{"compound": "SiCl4* → SiCl3* + Cl* over Si-terminated NbSi2(10-12) in the presence of 3.3 N(CH3)2 per nm²", "system": "1.53 nm² cell", "method": "rev-vdW-DF2", "remark": "the search may have missed a lower arrangement of the layer", "d(Si–Cl) at the transition state for the bond being cleaved [Å]": 2.14, "modulus of the imaginary harmonic frequency of the transition structure on a rigid slab [cm^-1]": 92, "net adsorbate charge at the transition state from Bader analysis [e]": -0.43, "change in forward activation energy on including zero-point energy [eV]": -0.02}
{"compound": "ligand redistribution VCl4(g) + Al(CH3)3(g) → V(CH3)Cl3(g) + Al(CH3)2Cl(g)", "method": "transition-state theory with Eckart tunneling on PW6B95-D3(BJ)//ωB97X-D3(BJ)", "remark": "not checked against measurements; part of the path wasn't followed, so the barrier may be higher; overstated, as the saddle lies below the reactants", "common logarithm of the high-pressure limiting rate coefficient in cm³ molecule⁻¹ s⁻¹ at 100 °C": -12.0, "common logarithm of the high-pressure limiting rate coefficient in cm³ molecule⁻¹ s⁻¹ at 200 °C": -12.5, "common logarithm of the high-pressure limiting rate coefficient in cm³ molecule⁻¹ s⁻¹ at 300 °C": -12.8, "common logarithm of the high-pressure limiting rate coefficient in cm³ molecule⁻¹ s⁻¹ at 400 °C": -12.9}
{"compound": "TaC", "space_group": "Fm-3m", "system": "Cd migration by the vacancy mechanism, on C's site, paired with a vacancy of C", "method": "RPBE on r2SCAN geometries", "remark": "not checked against measurements; activation energies built on it missed their lab check", "migration barrier in all three dimensions [eV]": 2.91, "energy of the highest solute–vacancy exchange transition state above the lowest-energy solute–vacancy pair [eV]": 2.83}
{"compound": "IrSi", "space_group": "No. 62", "system": "Ru interstitial (Ru_i)", "method": "PBEsol on r2SCAN geometries", "remark": "not checked against measurements", "solution energy of Ru relative to bulk Ru [eV]": 2.34}
{"compound": "strontium and germanium co-doped AlN, rocksalt phase, at 4.17% and 4.17% of the cation sites, respectively", "system": "stress-free, one quasi-random Al44Sr2Ge2N48 cell", "method": "r2SCAN+rVV10", "remark": "this method missed its lab check", "E − Ewz [meV per formula unit]": 420.8}
{"compound": "clean rutile SnO2(110) slab", "system": "ordered monolayer of the amine C10H6F17N (R-NH2 → RNH2*, R = 1H,1H,2H,2H-perfluorodecyl)", "method": "optB88-vdW on rev-vdW-DF2 geometries", "remark": "not checked against measurements; sensitive to the slab's thickness; a small difference, which magnifies errors", "ΔE per added molecule (1.86 → 2.33 molecules/nm², ΔE < 0 favorable) [eV]": -3.6, "ΔE per added molecule (2.33 → 3.11 molecules/nm², ΔE < 0 favorable) [eV]": -2.4}
{"compound": "β-Ga2O3", "space_group": "No. 12", "system": "Zn atom occupying a Ga lattice site adjacent to a Zn atom occupying a Ga lattice site (Zn_Ga–Zn_Ga), charge -1, spin 1/2, on the Ga site with 4 O at a mean 1.84 Å and the Ga site with 4 O at a mean 1.84 Å, about Cs symmetry, nucleus: Zn with 4 O at 1.89 to 1.99 Å, part of the defect, 1.99 Å from the atom with the most spin, mean of 2 alike", "method": "DD-PBE0 on HSE06 geometries", "zinc-67 nuclear quadrupole coupling constant (NQCC) [MHz]": 22.2, "Voronoi spin population of the atom [electrons]": 0.005}
{"compound": "dissociation of SiH3CH3* into CH3* and SiH3* on the Si-terminated TaSi2(10-12) slab precovered by N(CH3)2 at 3.9 per nm²", "system": "1.53 nm² cell", "method": "harmonic transition-state theory on RPBE//rev-vdW-DF2", "remark": "an adsorbed state may be short-lived; the layer rearranges into a higher form than its reference, and a lower one may exist; only an estimate, as no saddle converged; the reactant is unbound in this method, so this means little", "decadic logarithm of the forward rate coefficient in s⁻¹ at 200 °C": -25.6, "decadic logarithm of the forward rate coefficient in s⁻¹ at 300 °C": -19.4, "decadic logarithm of the forward rate coefficient in s⁻¹ at 400 °C": -15.0}
{"compound": "the aqueous cleavage of the Si-N bond of Si(CH3)(NH2)2-NHSiH3 (a cluster model of SiCN) by F⁻ with NH4⁺", "system": "3 further explicit waters, etchant at 1 mol/L, its parts already together, associative path", "method": "LC-ωPBE-D3(BJ)/SMD//B3LYP-D4", "remark": "this method missed its lab check; the change with temperature is unreliable; probably overstates the barrier, as another protonated group would leave first; ωB97M-V's Si-N barriers are far below those from measured etch rates", "common logarithm of the transition-state theory (TST) rate per bond per second with 1 molar pre-associated etchant at 80 °C": 2.5}
{"compound": "monoclinic HfO2(001) on amorphous SiO2", "system": "O vacancy with 2 Al in place of 2 Hf beside it (charge -2; 1.3 Å into the monoclinic HfO2 from the interface; nearest its centre are Al at 1.2 Å, Al at 1.6 Å and O at 2.4 Å) in a stack", "method": "PBEsol on HSE06 geometries", "remark": "atoms' shifts narrowly missed their lab check; one small model of the interface; includes a wider rearrangement of the stack", "defect-induced initial-state O 1s binding-energy shift for one atom 3.0 Å from the defect center (lower-valued of 2 site types at that distance) [eV]": -1.08, "change in O 1s binding energy on introducing the defect (initial-state model, single atom, higher in value of 2 kinds of site 3.0 Å from the defect centre) [eV]": -0.61, "Si 2p ΔBE due to the defect (initial state, single atom, r = 3.0 Å from the defect centre) [eV]": -0.80, "defect-induced initial-state O 1s binding-energy shift for one atom 3.2 Å from the defect center (lower-valued of 2 site types at that distance) [eV]": -1.59, "change in O 1s binding energy on introducing the defect (initial-state model, single atom, higher in value of 2 kinds of site 3.2 Å from the defect centre) [eV]": -1.17, "Hf 4f ΔBE due to the defect (initial state, single atom, r = 3.2 Å from the defect centre) [eV]": -0.69}
{"compound": "gaseous C2F5COF", "system": "name: pentafluoropropionyl fluoride", "method": "G0W0@ωB97X-D3(BJ)//ωB97X-D3(BJ)", "remark": "not checked against measurements", "binding energy of occupied level 11, counted from the highest, with levels of like energy grouped [eV]": 20.6, "binding energy of occupied level 12, counted from the highest, with levels of like energy grouped [eV]": 21.6, "binding energy of occupied level 13, counted from the highest, with levels of like energy grouped [eV]": 21.8, "binding energy of occupied level 14, counted from the highest, with levels of like energy grouped [eV]": 22.8, "binding energy of occupied level 15, counted from the highest, with levels of like energy grouped [eV]": 24.4, "binding energy of occupied level 16, counted from the highest, with levels of like energy grouped [eV]": 26.9}
{"compound": "reaction SiH2I2* → SiHI2* + H* on Si-terminated PtSi(011) (axes b < a < c) precovered with 3.8 CH3 per nm²", "system": "1.58 nm² cell", "method": "RPBE//rev-vdW-DF2", "remark": "any barrier to entering the layer is left out", "energy of the activated complex relative to the reactant in the gas phase [eV]": 0.37}
{"compound": "a single Mo adatom at a B step (with a triangular microfacet) of Co(0001)", "method": "RPBE", "shortest distance to an Co atom at the bottom of the step [Å]": 2.34, "net Bader charge at the bottom of the step [e]": 0.38, "absolute Hirshfeld spin moment at the foot of the step [μB]": 1.11}
{"compound": "unpassivated In0.5Ga0.5As(110) surface", "system": "etch step *GaCl + HCl(g) → *GaCl-Cl + H (on 1 As), where Cl is shared with In (HCl splitting its H-Cl bond; once the site has reacted with 1 HCl), 1.46 nm² cell", "method": "RPBE//r2SCAN+rVV10", "remark": "not checked against measurements; the alloy is an ordered stand-in", "binding energy of the reactant to the surface (negative if bound) [eV]": -0.23, "product energy relative to the separated reactants [eV]": 0.22}
{"compound": "thermal ALD of NiSi on Ni/Si-terminated NiSi(111) from NiCp2, then Si2Cl6, then H2", "system": "doses: 10 Pa for 2 s then 100 Pa for 10 s then 100 Pa for 10 s, with 5 s purges", "method": "a mean-field microkinetic model on rev-vdW-DF2 (worse than guessing on published processes)", "remark": "this model missed its lab check; the model has no sink for the precursor's carbon, so any that stays limits growth; no growth of NiSi, with solid C favoured; that may be false, as this functional puts deposition too far uphill", "net GPC (Si, 300 °C) [atoms/nm²]": 0.0095}
{"compound": "the aqueous cleavage of the Si-N bond of SiF3-N(SiH3)2 (a cluster model of silicon nitride) by HF2⁻", "system": "6 further explicit waters, etchant at 1 mol/L, associative path", "method": "PBE0-D3(BJ)/SMD//B3LYP-D4", "remark": "this method missed its lab check", "free energy of the Si–N bond-breaking transition state TS4 relative to the isolated reactants at 25 °C [kJ mol⁻¹]": -33.7, "product-complex free energy at 25 °C, referenced to the free reactants [kJ mol⁻¹]": -44.4}
{"compound": "alpha-Al2O3", "system": "As atom occupying an Al lattice site (As_Al), net spin 1 μB at charge +1 and 0 μB at charge 0", "method": "HSE06 hybrid DFT", "remark": "one charge is never the lowest (negative U); such barriers missed their lab check, and real ones can be far lower", "height of the crossing point above the initial-state minimum in the configuration coordinate diagram, electron capture at q = +1 [eV]": 1.33, "Marcus barrier for electron capture in charge state +1 [eV]": 1.66, "Eb,p (classical, CC diagram, q = 0 before capture) [eV]": 0.98, "hole capture barrier from Marcus theory (initial charge state 0) [eV]": 0.62}
{"compound": "MoN", "space_group": "Pnma", "system": "F migration by the interstitial mechanism, at the highest saddle for diffusion within the (100) plane, F next to 2 Mo and 4 N, host N displaced off the lattice sites", "method": "r2SCAN meta-GGA", "minimum F-Mo distance [Å]": 1.92, "minimum F-N distance [Å]": 1.99, "F offset from the closest perfect-lattice N position (a vacancy) [Å]": 1.16, "jump length of F [Å]": 1.90}
{"compound": "monoclinic HfO2(-111) bearing 2.3 terminal OH and 2.3 bridging OH per nm² (hydroxylated)", "system": "reaction O-H* + AlBr3 → O-AlBr2* + HBr (first ligand exchange), 1.31 nm² cell", "method": "HSE06-D3(BJ)//r2SCAN+rVV10", "remark": "not checked against measurements", "E(separated products) − E(separated reactants) at the best site found [eV]": -2.33}
{"compound": "N_2O≡Si• dangling bond with added Br, near the Si4O5N2/Si(001) interface", "system": "4.1 Å into the amorphous Si4O5N2 from interface 1", "method": "HISS", "remark": "one site in one model; the site was built around H, so may be tight; a lower structure may be missing; not checked against measurements", "Br binding energy at fixed charge state q = 0 (free-atom reference, positive = bound) [eV]": 1.39, "binding energy relative to an isolated Br atom with the Fermi level at the Si valence band maximum (positive = bound) [eV]": 1.34, "energy gained on binding a free bromine atom when the Fermi level lies at silicon mid-gap [eV]": 1.39, "binding energy relative to an isolated Br atom with the Fermi level at the Si conduction band minimum (positive = bound) [eV]": 1.39}
{"compound": "Ti3SiC2", "space_group": "No. 194", "system": "vacancy-mediated migration of Ag, on Si's site, paired with a vacancy of Si", "method": "optB86b-vdW on r2SCAN geometries", "remark": "not checked against measurements", "impurity–vacancy binding energy (positive if attractive) [eV]": -0.03}
{"compound": "reaction Ru(dmpd)2* → Ru(CH3C(CH)CHC(CH2)CH3)(dmpd)* + H* on Ru(10-15) precovered with 11.8 H per nm²", "system": "1.69 nm² cell, dmpd: 2,4-dimethylpentadienyl", "method": "r2SCAN+rVV10//rev-vdW-DF2", "remark": "the same calculation in rev-vdW-DF2 missed its lab check on clean surfaces' barriers; an adsorbed state may be short-lived", "Ea from the adsorbed reactant [eV]": 0.02}
{"compound": "a single Ru adatom on Pt(111) under 3% of biaxial compression", "method": "r2SCAN+rVV10", "closest Pt separation at the diffusion saddle point (lowest-barrier hop) [Å]": 2.45, "saddle-point height over the outermost atom of the clean surface, lowest-energy hopping path [Å]": 1.90, "net atomic charge from Bader analysis at the saddle of the easiest hop [e]": 0.58, "magnitude of the adatom's Hirshfeld spin moment at the transition state of the lowest-barrier hop [μB]": 2.95}
{"compound": "ordered Hf0.5Zr0.5O2", "space_group": "No. 7", "system": "Mg atom occupying a Hf lattice site adjacent to a Ta atom occupying a Hf lattice site (Mg_Hf–Ta_Hf), an ordered alloy, in its lowest form at each charge", "method": "HSE06 hybrid DFT", "remark": "the supercell may bias an open shell's anisotropy; not checked against measurements", "algebraically smallest eigenvalue of Pij, the elastic dipole tensor, in the 0 charge state (positive if the crystal expands) [eV]": -5.4, "middle principal value of the elastic dipole tensor Pij at q = 0 (positive = expands the crystal) [eV]": -3.0, "largest eigenvalue of the defect force-dipole tensor at charge 0 (positive when the defect expands the lattice) [eV]": -0.6}
{"compound": "surface reaction Mo(OH)Cl4* + H* → MoCl4* + H2O* on the Si-terminated Mo5Si3(110) surface", "method": "harmonic transition-state theory on optB88-vdW//rev-vdW-DF2", "remark": "the same calculation in rev-vdW-DF2 missed its lab check on barriers; a bond is so stretched that an adsorbate may be little more than its pieces; the barrier may be far too high, as the path may not begin at the reactant's lowest pose; only an estimate, as no saddle converged; further bonds break past the saddle", "log10 of the site-normalized backward rate constant in s⁻¹ at unit coverages, 300 °C": 3.9}
{"compound": "β-Si3N4", "system": "Al atom occupying a Si lattice site adjacent to a C atom occupying a Si lattice site (Al_Si–C_Si), net spin 1 μB at charge -2 and 0 μB at charge -3", "method": "DD-r2SCAN", "remark": "the pair isn't bound at some charges; such values missed their lab check", "FWHM at 0 K of the luminescence from hole capture by a centre of charge -3 [eV]": 0.86}
{"compound": "amorphous In-Ga-Zn oxide (In:Ga:Zn = 1:3:6)", "system": "O atom (bonded to 1 Ga and 3 Zn; 3.44 Å from the defect) at interstitial H (charge +1; as a hydroxyl; nearest metals Zn at 2.3 Å, Zn at 2.4 Å, Zn at 2.8 Å, Zn at 2.9 Å and In at 2.9 Å)", "method": "LAK on r2SCAN geometries", "remark": "such values missed their lab check; a learned potential made the glass", "C_Q(¹⁷O) [MHz]": -2.04}
{"compound": "hydroxylated monoclinic ZrO2(-111) with 4.5×10¹⁴ cm⁻² bridging OH groups", "system": "reaction O-Hf(C5H5)(NMe2)2* + H2O → O-Hf(C5H5)(NMe2)(OH)* + HNMe2 (co-reactant's ligand exchange; following O-H* + HfCp(NMe2)3 → O-Hf(C5H5)(NMe2)2* + HNMe2; the grafted Hf is bonded to two O of the surface), 1.33 nm² cell", "method": "rev-vdW-DF2//r2SCAN+rVV10", "remark": "r2SCAN+rVV10 missed its lab check on barriers; a higher saddle may lie on the way; the barrier may be largely the molecule's release from another site; the path ends above the lowest product, and the step's own rise may be far lower", "ΔE‡_overall, largest rise from any state to a subsequent one, desorption step included [eV]": 0.86}
{"compound": "4H-SiC", "system": "Cl atom occupying a C lattice site adjacent to a Ti atom occupying a Si lattice site (Cl_C–Ti_Si), 4H polytype, charge +2, spin 1/2, on the quasi-cubic site of C and the quasi-cubic site of Si, about Cs symmetry, nucleus: C with 3 Si at 1.83 to 1.88 Å and 1 Ti at 1.96 Å, 1.96 Å from the atom with the most spin", "method": "DD-PBE0 on HSE06 geometries", "¹³C Fermi contact term a [MHz]": -8.38, "b(¹³C) (where A∥ = a + 2b) [MHz]": 0.74, "Voronoi spin population of the atom [electrons]": -0.010}
{"compound": "amorphous gallium-zinc oxide (5:1 Ga:Zn)", "system": "Ga atom (bonded to 5 O; 3.12 Å from the defect) at interstitial H (charge -1; as a hydroxyl; nearest metals Ga at 2.2 Å, Zn at 2.5 Å, Ga at 2.5 Å, Ga at 2.7 Å and Ga at 3.1 Å)", "method": "HSE06 on r2SCAN geometries", "remark": "such values missed their lab check; a learned potential made the glass; metals trap two of the electrons; includes a lasting rearrangement of the glass", "NQCC C_Q for Ga-71 [MHz]": -18.0}
{"compound": "Rh(111) (clean surface)", "system": "surface Rh atom (bonded to H and 9 Rh; level with the adsorbate-free surface's top heavy atom; one of 3 alike) beside the adsorbed product of the step H2O → OH* + H* (H2O dissociates at a bond to H), coverage 1.01 per nm²", "method": "PBEsol ΔSCF on r2SCAN+rVV10 geometries", "remark": "the product may have lower forms", "Rh 3d5/2 BE (vs. EF, one-point calibration to experiment) [eV]": 306.80, "Rh 3d5/2 BE shift from the substrate signal [eV]": -0.41}
{"compound": "clean GaN(10-10) slab", "system": "Ga atom (bonded to 3 C, and to N of the surface) of intact adsorbed GaMe3, coverage 1.01 per nm²", "method": "HSE06 ΔSCF on r2SCAN+rVV10 geometries", "remark": "its lab check passed, but had no case like this; at best metastable, as a reacted form is lower", "Ga 2p3/2 BE shift from the substrate signal [eV]": -0.67}